Computed values

compound	space group	case	functional	energy relative to the unstrained cell [meV/atom]	uniaxial stress, positive in tension [GPa]
intermetallic AuAg9InSn	P4mm, No. 99	+2% axial strain along [001] at fixed cross-section	PET-OMAD-S (machine-learned potential)	2.748	2.458